DFT results

Calculations on orthorhombic NiRh₃Ga₄ (space group Fmmm) with DFT (r2SCAN) yield a 3d-projected electron count per Ni site in the occupied bands of 8.9, an occupied Ni 3d band center relative to the Fermi level of -2.19 eV, a 4d-projected electron count per Rh site in the occupied bands of 8.4, an occupied Rh 4d band center relative to the Fermi level of -3.11 eV, a 4s-projected electron count per Ga site in the occupied bands of 1.0 and an occupied Ga 4s band center relative to the Fermi level of -8.14 eV.
Calculations on orthorhombic ScPt₂Zn (space group Pmmn) with DFT (r2SCAN) yield a 3d-projected electron count per Sc site in the occupied bands of 1.9, an occupied Sc 3d band center relative to the Fermi level of -3.01 eV, a 5d-projected electron count per Pt site in the occupied bands of 9.1, an occupied Pt 5d band center relative to the Fermi level of -3.50 eV, a 3d-projected electron count per Zn site in the occupied bands of 10 and an occupied Zn 3d band center relative to the Fermi level of -7.49 eV.
Calculations on ilmenite-type magnesium metasilicate with DFT (r2SCAN) yield a me* of 0.41 m_e.
Calculations on rhombohedral Ba₁₀N₅AtBr₄ (space group R3̄m) with r2SCAN+rVV10 yield a dNN(Ba–N) of 2.79 Å, a dNN(Ba–Br) of 3.43 Å and a dNN(Ba–At) of 3.69 Å.
Calculations on cubic K₂PbNi(NO₂)₆ (potassium lead hexanitronickelate(II)) (space group Fm3̄) with r2SCAN+U yield a formation energy per atom of -0.78 eV atom⁻¹.
With r2SCAN+rVV10, we obtain for monoclinic Rb₃AuBrCl (space group P2₁/m) a mean atomic volume of 38.6 Å³/atom.
Calculations on Ni5Si3 (space group C2/c) with DFT (r2SCAN) yield a bare Drude plasma energy of 3.67 eV, a lowest bare plasma energy over all polarisations of 3.52 eV, a lowest plasmon energy ħω_pl of 20.37 eV, a localized surface plasmon resonance quality factor −ε1/ε2 at 633 nm of 0.33, a solar absorptivity of the opaque material of 41 % and a luminous transmittance of a 10 nm thick film of 34 %.
With r2SCAN+rVV10, we obtain for trigonal TlCdTeBr (space group P3m1) a me* (DOS) of 0.28 m_e, an effective density of states at the conduction band edge at 300 K of 3.7e+18 cm^-3, a splitting between the lowest and second-lowest conduction bands of 2.05 eV, an effective mass of holes of 0.86 m_e, an effective hole mass for density of states calculations of 2.0 m_e and an effective density of states at the valence band edge at 300 K of 7.1e+19 cm^-3.